{"formula": "chromium tetraboride (CrB4)", "sg": "Immm", "case": "(110)-oriented surface, thickness t = 7.3 Å", "xc": "PBEsol", "computed energy band gap [eV]": 0.00}
{"formula": "zinc metatitanate (ZnTiO3)", "sg": "Pna21", "case": "(010)-oriented surface, thickness t = 10.2 Å", "xc": "PBE", "mean nearest-neighbour distance [Å]": 1.894, "film thickness (nucleus to nucleus) [Å]": 9.239, "minimum atomic pair distance r_min [Å]": 1.742}
{"formula": "FeSi-type rhenium monosilicide", "case": "manganese-for-rhenium substitution, 1 in every 16 substituted", "xc": "PET-OMat-S (machine-learned potential)", "substitution energy E_sub [eV]": -0.43}
{"formula": "CoMn", "sg": "Pm-3m", "case": "(110) surface, 9.9 Å film", "xc": "PBE", "computed energy band gap [eV]": 0.00}
{"formula": "MnS", "sg": "Fm-3m", "case": "(001) surface, 14.9 Å film", "xc": "PBE", "remark": "not the ground state", "total magnetic moment per atom [μB/atom]": 2.11}
{"formula": "Cd2Hg3ZnTe6", "sg": "Cm", "case": "(010)-oriented surface, thickness t = 6.7 Å", "xc": "r2SCAN", "electron affinity (EA) [eV]": 3.58}
{"formula": "Nb2TiC3", "sg": "C2/m", "case": "chlorine-for-carbon substitution (site 1 of 2), 1 in every 15 substituted", "xc": "PBE", "density of states N(E) averaged over approximately E_F ± 0.4 eV [states/eV per atom]": 0.333}
{"formula": "TiGa3N4", "sg": "Pm-3m", "xc": "PBE", "lattice constant a [Å]": 4.304}
{"formula": "fcc copper", "case": "(001)-oriented surface, thickness t = 10.7 Å", "xc": "LDA", "work function φ [eV]": 4.89, "measured": "work function = 4.6 eV (single crystal, (001) face)"}
{"formula": "rock-salt hafnium nitride", "case": "(001)-oriented surface, thickness t = 6.7 Å", "xc": "PBE", "remark": "doubtful: it includes the strain energy of another functional's geometry", "surface formation energy [J/m²]": 1.46}
{"formula": "Hf2ZrNbO8", "sg": "Amm2", "case": "neutral vacancy on the oxygen sublattice (site 4 of 6), calculated in a cell of 24 atoms", "xc": "PBEsol", "remark": "doubtful", "density of states N(E) averaged over approximately E_F ± 0.4 eV [states/eV per atom]": 0.229}
{"formula": "CSi3", "sg": "P3m1", "xc": "PBEsol", "lattice constant a [Å]": 3.360, "unit-cell parameter c [Å]": 5.926, "mass density [g/cm3]": 2.759, "mean nearest-neighbour distance [Å]": 2.021, "minimum atomic pair distance r_min [Å]": 1.914}
{"formula": "fcc silver", "case": "(111)-oriented surface, thickness t = 9.6 Å", "xc": "EAM (force field)", "surface formation energy [J/m²]": 0.91, "measured": "Ag (Fm-3m): mean surface energy = 1.14 J/m² (crystal-vapor)"}
{"formula": "RuCuAl4", "sg": "P4/nmm", "case": "(100)-oriented surface, thickness t = 6.2 Å", "xc": "PBE", "density of states N(E) averaged over approximately E_F ± 0.2 eV [states/eV per atom]": 0.521}
{"formula": "Cs6InAs3", "sg": "P21/m", "case": "(010)-oriented surface, thickness t = 12.9 Å", "xc": "PBE", "surface formation energy [J/m²]": 0.12}
{"formula": "Hf4WC5", "sg": "Immm", "xc": "RPBE", "remark": "doubtful: it includes the strain energy of another functional's geometry", "E_form [eV per atom]": -0.78}
{"formula": "BaSnHfZrO6", "sg": "Fmm2", "xc": "PBE0@PBE", "computed energy band gap [eV]": 4.93}
{"formula": "Mo3InTe3", "sg": "P63/m", "case": "(0001) surface, 9.1 Å film", "xc": "LDA", "remark": "doubtful: the gap is so narrow that the bands may be crossed or inverted", "computed minimum direct energy gap [eV]": 0.139}
{"formula": "SnGe2Si5", "sg": "P3m1", "xc": "r2SCAN", "lattice constant a [Å]": 3.966, "unit-cell parameter c [Å]": 13.12}
{"formula": "D023 hafnium trialuminide", "case": "(100)-oriented surface, thickness t = 7.9 Å", "xc": "MACE-MPA-0 (machine-learned potential)", "surface formation energy [J/m²]": 1.62}
{"formula": "rutile-type calcium bromide", "sg": "P42/mnm", "case": "(001)-oriented surface, thickness t = 4.4 Å", "xc": "SCAN", "remark": "doubtful: it includes the strain energy of another functional's geometry", "surface formation energy [J/m²]": 0.26}
{"formula": "LiAlNi4Se8", "sg": "I-4m2", "case": "neutral vacancy on the selenium sublattice (next to 1 Al and 3 Ni), 28-site supercell, all Δμ = 0 relative to the elemental phases", "xc": "r2SCAN", "formation energy E_f [eV]": 1.54}
{"formula": "Ag4In2SnSb", "sg": "Pmm2", "case": "neutral antisite silver on the tin sublattice, 32-site supercell, all Δμ = 0 relative to the elemental phases", "xc": "MACE-MPA-0 (machine-learned potential)", "formation energy E_f [eV]": -0.04}
{"formula": "MnPSe3", "case": "sheet", "xc": "PBE", "remark": "not the ground state", "density of states N(E) averaged over approximately E_F ± 0.4 eV [states/eV per atom]": 0.202, "electron spin polarization in an energy window around E_F [%]": 21.20, "largest atomic spin magnetic moment [μB]": 4.275}